* W on an Al site at the Σ7 (321)[-111] symmetric tilt grain boundary of CsCl-structured NiAl, most stable site, solute coverage of 1 atom per 0.92 nm²: r2SCAN meta-GGA closest W-Ni separation at the solute atom 2.46 Å, closest W-Al separation at the solute atom 2.70 Å, q_Bader of the W solute 0.35 e, Voronoi atomic volume of segregated W 13.5 Å³